- CdPb$_{2}$As$_{2}$ (space group R$\bar{3}$m), on the lattice of CdSn2As2: r2SCAN+rVV10 theoretical electronic band gap 0.00 eV
- AlVCl$_{6}$ (space group R$\bar{3}$): PBEsol+SOC theoretical electronic band gap 0.00 eV